First-principles data

formula & space group & case & theory & remark & substitution energy [eV] \\
\hline
MnFe & P-6m2 & Cr-for-Fe substitution (Cr$_\text{Fe}$), 1 in every 18 substituted & GGA-PBEsol & - & 0.4 \\
Sr$_2$Ir$_2$GaGe & P4mm & Zn-for-Ge substitution (Zn$_\text{Ge}$), 1 in every 4 substituted & LDA & doubtful: it includes the strain energy of another functional's geometry & 1.3 \\
Ga$_4$AlN$_2$P$_3$ & R3m & Pb-for-Ga substitution (Pb$_\text{Ga}$) (site 3 of 4), 1 in every 12 substituted & vdW-DF3-opt2 & doubtful: it includes the strain energy of another functional's geometry & 1.0 \\
NbSe$_2$ & P6$_3$/mmc & Bi-for-Se substitution (Bi$_\text{Se}$) (site 2 of 2), 1 in every 32 substituted & r2SCAN+D3(BJ)-ATM+SOC & doubtful: the cells may differ in a second way, such as a distortion that only some of them made, so their differences needn't come from the stated change & 2.0 \\